{"formula": "interstitial-type O defect near the interface of an orthorhombic HfO2(100) layer on non-crystalline SiO2", "case": "amorphous SiO2 layer, 1.2 Å away from interface 1, bonded to 2 oxygen when the charge is +2, and to 1 hafnium and 1 silicon when it is -2", "xc": "DFT (r2SCAN)", "remark": "one site in one model; not converged with the cell's size; the same calculation in HSE06 missed its lab check", "effective correlation energy U_eff at charge state -1 [eV]": -0.33}
{"formula": "Ru(0001) slab with an ordered (2×2) overlayer of O adatoms in threefold hcp positions (¼ monolayer)", "case": "F atom (bonded to C) of intact adsorbed CF2, θ = 0.99 nm⁻²", "xc": "PBEsol ΔSCF on r²SCAN+rVV10 geometries", "remark": "not checked against measurements; at best metastable, as a reacted form is lower", "F 1s binding energy shift relative to F bonded to C in gas-phase CF2 (work function of the adsorbate-free surface added) [eV]": -4.31}
{"formula": "wurtzite GaN", "sg": "P63mc", "case": "Ge on Ga's site next to Mn on Ga's site, net spin 4 μB at charge +1 and 5 μB at charge 0", "xc": "hybrid DFT (HSE06)", "remark": "such values missed their lab check", "lattice relaxation energy in charge state +1, starting from the relaxed structure of charge state 0 [eV]": 0.65, "electron–phonon coupling strength (Huang–Rhys factor) in charge state +1, from the geometry of charge state 0": 11, "effective vibrational quantum ħΩ at charge +1 along the generalized coordinate Q between charge states +1 and 0 [meV]": 53, "lattice relaxation energy in charge state 0, starting from the relaxed structure of charge state +1 [eV]": 0.73, "electron–phonon coupling strength (Huang–Rhys factor) in charge state 0, from the geometry of charge state +1": 13, "effective vibrational quantum ħΩ at charge 0 along the generalized coordinate Q between charge states +1 and 0 [meV]": 52}
{"formula": "oxygen vacancy near the a-La2O3/a-SiO2 interface", "case": "at a depth of 6.1 Å in amorphous La2O3 from interface 1, 4-fold coordinated by La", "xc": "HISS", "remark": "one site in one model; shallow levels aren't counted; a nearby site is lower; a lower state of another sort isn't counted; includes a wider rearrangement of the stack; a lower structure may be missing", "preferred charge state for a Fermi level at the valence band top of amorphous La2O3 [e]": 2, "stable charge state at the CBM of amorphous La2O3 [e]": -1}
{"formula": "reaction Mo((CH3)3CNH)((CH3)3CN)N* → Mo((CH3)3CN)2N* + H* on Mo/N-terminated β-Mo2N(001)", "xc": "optB88-vdW//rev-vdW-DF2", "remark": "the same calculation in rev-vdW-DF2 missed its lab check; the program warned about an electronic state; the barrier may be far too high, as the path may not begin at the reactant's lowest pose", "E_a from the adsorbed reactant [eV]": 1.29}
{"formula": "Rh(acac)(cod)/H2 thermal ALD process for Rh on Rh(100)", "case": "doses: 10 Pa for 2 s then 100 Pa for 10 s, with 5 s purges, acac: acetylacetonate, cod: 1,5-cyclooctadiene", "xc": "a mean-field microkinetic model on optB88-vdW//rev-vdW-DF2 (worse than guessing on published processes)", "remark": "this model missed its lab check; the model has no sink for the precursor's carbon, so any that stays limits growth; self-limited growth, with solid C favoured", "net number of Rh atoms deposited per unit area per cycle at 300 °C [atoms/nm²]": 0.24, "net number of Rh atoms deposited per unit area per cycle at 400 °C [atoms/nm²]": 0.26}
{"formula": "a shorted capacitor of wurtzite Al0.86Sc0.14N (0001) between W-ended WN(0001) electrodes", "case": "8 cation planes thick, ordered alloy with zigzag chains of the rarer cation, NiAs-type WN strained to fit the film, abrupt single-domain model", "xc": "RPBE on r²SCAN+rVV10 geometries", "remark": "the same calculation in r2SCAN+rVV10 missed its lab check; includes any change in the interface's bonding", "electron barrier change ΔΦ_n upon polarization switching (away from the electrode minus toward it) [eV]": -0.73}
{"formula": "wurtzite ZnO with Cd on 25% of the cation sites", "case": "(0001) film at +2% biaxial strain, one quasi-random Zn36Cd12O48 cell, uniform polarization reversal through the layered hexagonal structure", "xc": "HSE06 on r²SCAN+rVV10 geometries", "theoretical VBM–CBM gap (at the transition state) [eV]": 2.24}